First-principles data

According to r2SCAN, an In atom (bonded to 6 O; 3.75 Å from the defect) at interstitial H (charge -1; as H on metal; nearest metals Zn at 1.7 Å, Zn at 1.9 Å, In at 2.2 Å, Ga at 2.7 Å and Ga at 3.1 Å) in amorphous InGaZnO4 (cooled at 3 K/ps) (remark: such values missed their lab check, which had only other elements; a learned potential made the glass; usually not the lowest form at this charge; includes a lasting rearrangement of the glass) has a ¹¹⁵In quadrupolar coupling constant C_Q of 158 MHz and a quadrupole asymmetry parameter η of 0.44. At the harmonic transition-state theory on r²SCAN+rVV10//rev-vdW-DF2 level, BO* → B* + O* on Co/Si-terminated CoSi(100) (remark: the same calculation in rev-vdW-DF2 missed its lab check on barriers; the energy of spin polarization is rev-vdW-DF2's; the slab's lower magnetic state isn't used) shows a log10(k_f/s⁻¹) at 200 °C of -4.7, a log10(k_f/s⁻¹) at 300 °C of -1.6, a log10(k_f/s⁻¹) at 400 °C of 0.5 and a log10 of the reverse rate coefficient in s⁻¹ per surface site at 300 °C, for unit coverages of the reacting species of 10.8. At the scalar-relativistic MP2 level, the Ni–Sn pair (neutral atoms, isolated) (lowest-energy spin-unrestricted solution found) (remark: less sure, as one determinant describes the pair poorly; unlike r2SCAN's) shows a net unpaired electron count at an internuclear distance of 2.2 Å of 2. At the r²SCAN+rVV10 level, the band of the bend of OH bonded to Si (the highest in wavenumber of 3 such; one mode per cell) at the reacting site after the step O-H* + Hf(NEtMe)4 → O-Hf(NEtMe)3* + HNEtMe on amorphous SiO2 with 4.1 OH per nm² (1.5 nm² cell) (remark: one small patch, and a learned potential made the glass; the product may have lower forms) shows a contribution of the assigned motion to the band of 75 %. According to PBEsol, Br migration by the interstitial mechanism in β-Si3N4 (P63/m) (path: the lowest for long-range travel along one line, charge +1) (remark: not checked against measurements) has a migration barrier of 0.25 eV, a migration volume ΔV_m = ∂E_m/∂P of -1.3 Å³, a ∂E_m/∂ε_biax in the (001) plane, tensile strain positive of 33 meV/%, a (∂E_m/∂ε)_min over orientations, uniaxial stress along [100], tension positive of -95 meV/% and a max. dE_m/dε over orientations (uniaxial stress ∥ [100], tensile ε > 0) of 99 meV/%. At the r²SCAN + transition-state theory with a kT/h prefactor level, oxygen atom at a regular site near the amorphous HfO2/amorphous InGaZnO4 interface (0.1 Å into the amorphous InGaZnO4 from interface 2, total charge +1, reaction: O-H → H on another O, sought towards the channel's middle) (remark: one path at one site in one model; not checked against measurements) shows a log₁₀ of the forward reaction rate (s⁻¹) including zero-point energy at 125 °C of 1.2, a log₁₀ of the forward reaction rate (s⁻¹) including zero-point energy at 400 °C of 6.2, a log10 of the reverse-reaction rate per second with zero-point vibrational energy correction, 125 °C of 0.7 and a log10 of the reverse-reaction rate per second with zero-point vibrational energy correction, 400 °C of 5.9. At the r2SCAN level, Zn-Ti co-doped wurtzite GaN with 4.17% Zn and 4.17% Ti on the cation sites (stress-free, Ga44Zn2Ti2N48 SQS supercell, one configuration, monodomain) (remark: not checked against measurements) shows an elastic tensor component C11 of 348 GPa, an elastic tensor component C12 of 133 GPa, an elastic tensor component C13 of 99 GPa, an elastic tensor component C33 of 379 GPa and an elastic tensor component C44 of 93 GPa. According to r2SCAN, vacancy-mediated Ru diffusion in tetragonal dimolybdenum nitride (Mo2N) (I41/amd) (substitutional on the Mo site, paired with V_Mo) (remark: not checked against measurements; the host's order may not be its lowest; the perfect host can distort, which makes this less sure; may not be converged with the cell's size; the host rearranges differently round the pair and the lone vacancy) has a binding energy of the solute–vacancy pair (positive values mean binding) of 0.47 eV.